Calculated properties

When an O atom (neighbours Ga at 1.88 Å (which has 4 O), Zn at 2.06 Å (4 O), Zn at 2.12 Å (5 O), In at 2.25 Å (6 O)) in amorphous mixed oxide of indium, gallium and zinc in the atomic proportions 5:1:3 (sample 6, generated by quenching, no defect introduced, smeared by 1 eV, energy axis anchored to the peak position measured for ZnO) is calculated with r2SCAN with half a core hole (remark: not checked against measurements; a learned potential made the glass), the peak cross-section of the O K-edge absorption (1st of 3 peaks) is 1.13 Mb, the peak cross-section of the O K-edge absorption (2nd of 3 peaks) is 1.07 Mb and the peak cross-section of the O K-edge absorption (3rd of 3 peaks) is 1.04 Mb. We ran r2SCAN with a full core hole on an O atom (neighbours Ga at 1.84 Å (which has 5 O), Ga at 1.96 Å (5 O), Ga at 1.98 Å (5 O), Ga at 2.21 Å (5 O)) in amorphous In-Ga oxide (In:Ga = 1:5) (defect-free, quenched sample 8, 1 eV broadening, energy scale calibrated to ZnO's measured peak) (remark: not checked against measurements; a learned potential made the glass) and found that its peak cross-section of the O K-edge absorption (1st of 4 peaks) is 1.14 Mb, its peak cross-section of the O K-edge absorption (2nd of 4 peaks) is 0.90 Mb, its peak cross-section of the O K-edge absorption (3rd of 4 peaks) is 0.77 Mb and its peak cross-section of the O K-edge absorption (4th of 4 peaks) is 0.45 Mb. When an O atom (neighbours Zn at 1.99 Å (which has 4 O), In at 2.09 Å (5 O), In at 2.18 Å (6 O)) in amorphous indium-zinc oxide (1:2 In:Zn) (sample 1, generated by quenching, no defect introduced, smeared by 1 eV, energy axis anchored to the peak position measured for ZnO) is calculated with r2SCAN with a full core hole (remark: not checked against measurements; a learned potential made the glass), the peak cross-section of the O K-edge absorption (1st of 2 peaks) is 0.93 Mb and the peak cross-section of the O K-edge absorption (2nd of 2 peaks) is 0.80 Mb. When an O atom (neighbours Zn at 1.88 Å (which has 4 O), Zn at 1.98 Å (4 O), Zn at 2.01 Å (4 O), In at 2.27 Å (5 O)) in amorphous mixed oxide of indium, gallium and zinc in the atomic proportions 1:1:2 (sample 7, generated by quenching, no defect introduced, smeared by 1 eV, energy axis anchored to the peak position measured for ZnO) is calculated with r2SCAN with a full core hole (remark: not checked against measurements; a learned potential made the glass), the peak cross-section of the O K-edge absorption (1st of 5 peaks) is 1.01 Mb, the peak cross-section of the O K-edge absorption (2nd of 5 peaks) is 0.82 Mb, the peak cross-section of the O K-edge absorption (3rd of 5 peaks) is 0.53 Mb, the peak cross-section of the O K-edge absorption (4th of 5 peaks) is 0.61 Mb and the peak cross-section of the O K-edge absorption (5th of 5 peaks) is 0.48 Mb. We ran r2SCAN with half a core hole on an O atom (neighbours Zn at 2.06 Å (which has 3 O), In at 2.12 Å (5 O), In at 2.17 Å (5 O), In at 2.33 Å (6 O); 2.72 Å from the defect) at an O vacancy (charge 0; the missing O was bonded to 1 In and 3 Zn; nearest metals Zn at 1.6 Å, Zn at 1.8 Å, Zn at 1.8 Å, In at 2.6 Å and Zn at 3.1 Å) in amorphous indium-zinc oxide (1:3 In:Zn) (1 eV smearing, energy calibration from the experimental ZnO peak position) (remark: not checked against measurements; a learned potential made the glass) and found that its peak cross-section of the O K-edge absorption (1st of 2 peaks) is 1.38 Mb and its peak cross-section of the O K-edge absorption (2nd of 2 peaks) is 0.81 Mb. We ran LAK with a full core hole on r2SCAN geometries on an O atom (neighbours Ga at 1.84 Å (which has 4 O), Zn at 1.91 Å (4 O), Zn at 1.92 Å (5 O)) in amorphous In-Ga-Zn oxide (In:Ga:Zn = 3:2:1) (defect-free, quenched sample 4, 1 eV broadening, energy scale calibrated to ZnO's measured peak) (remark: not checked against measurements; a learned potential made the glass) and found that its peak cross-section of the O K-edge absorption (1st of 3 peaks) is 1.08 Mb, its peak cross-section of the O K-edge absorption (2nd of 3 peaks) is 0.86 Mb and its peak cross-section of the O K-edge absorption (3rd of 3 peaks) is 0.48 Mb. We ran LAK with a full core hole on r2SCAN geometries on an O atom (neighbours Ga at 1.82 Å (which has 4 O), In at 2.04 Å (6 O), In at 2.13 Å (5 O)) in amorphous In-Ga-Zn oxide (In:Ga:Zn = 2:3:1) (defect-free, quenched sample 4, 1 eV broadening, energy scale calibrated to ZnO's measured peak) (remark: not checked against measurements; a learned potential made the glass) and found that its peak cross-section of the O K-edge absorption (1st of 2 peaks) is 1.04 Mb and its peak cross-section of the O K-edge absorption (2nd of 2 peaks) is 0.43 Mb. When an O atom (of a hydroxyl; neighbours In at 2.19 Å (which has 6 O), In at 2.23 Å (5 O), In at 2.23 Å (5 O); H at 0.986 Å; 0.99 Å from the defect) at interstitial H (charge +1; as a hydroxyl; nearest metals Zn at 2.3 Å, In at 2.6 Å, In at 2.7 Å, In at 2.7 Å and In at 2.8 Å) in amorphous indium-zinc oxide (2:1 In:Zn) (1 eV smearing, energy calibration from the experimental ZnO peak position) is calculated with r2SCAN with half a core hole (remark: not checked against measurements; a learned potential made the glass; the structure isn't a minimum in HSE06), the peak cross-section of the O K-edge absorption (1st of 3 peaks) is 0.70 Mb, the peak cross-section of the O K-edge absorption (2nd of 3 peaks) is 1.30 Mb and the peak cross-section of the O K-edge absorption (3rd of 3 peaks) is 0.49 Mb. We ran r2SCAN with half a core hole on an O atom (neighbours Zn at 1.98 Å (which has 4 O), In at 2.14 Å (5 O), In at 2.15 Å (6 O), In at 2.39 Å (5 O)) in amorphous indium-zinc oxide (5:1 In:Zn) (sample 3, generated by quenching, no defect introduced, smeared by 1 eV, energy axis anchored to the peak position measured for ZnO) (remark: not checked against measurements; a learned potential made the glass) and found that its peak cross-section of the O K-edge absorption (1st of 4 peaks) is 0.89 Mb, its peak cross-section of the O K-edge absorption (2nd of 4 peaks) is 0.99 Mb, its peak cross-section of the O K-edge absorption (3rd of 4 peaks) is 0.87 Mb and its peak cross-section of the O K-edge absorption (4th of 4 peaks) is 0.57 Mb. We ran r2SCAN with a full core hole on an O atom (neighbours Zn at 1.99 Å (which has 4 O), Zn at 1.99 Å (4 O), In at 2.16 Å (5 O), In at 2.17 Å (6 O)) in amorphous In-Zn oxide (In:Zn = 1:1) (defect-free, quenched sample 6, 1 eV broadening, energy scale calibrated to ZnO's measured peak) (remark: not checked against measurements; a learned potential made the glass) and found that its peak cross-section of the O K-edge absorption (1st of 2 peaks) is 0.98 Mb and its peak cross-section of the O K-edge absorption (2nd of 2 peaks) is 0.82 Mb. When an O atom (neighbours Ga at 1.82 Å (which has 4 O), Ga at 1.89 Å (4 O), Zn at 2.00 Å (4 O)) in amorphous gallium-zinc oxide (1:2 Ga:Zn) (sample 5, generated by quenching, no defect introduced, smeared by 1 eV, energy axis anchored to the peak position measured for ZnO) is calculated with r2SCAN with a full core hole (remark: not checked against measurements; a learned potential made the glass), the peak cross-section of the O K-edge absorption (1st of 3 peaks) is 1.11 Mb, the peak cross-section of the O K-edge absorption (2nd of 3 peaks) is 0.64 Mb and the peak cross-section of the O K-edge absorption (3rd of 3 peaks) is 0.41 Mb. We ran r2SCAN with a full core hole on the mean spectrum of 64 random O atoms in amorphous Ga2O3 (defect-free, 1 eV broadening, energy scale calibrated to ZnO's measured peak) (remark: not checked against measurements; a learned potential made the glass) and found that its peak cross-section of the O K-edge absorption (the only peak) is 1.10 Mb.